First-principles data

With DFT (r2SCAN), we obtain for BaGa (space group R-3m) (+1.5% uniaxial strain along [11-20]) a volume of 39.8 Å³/atom.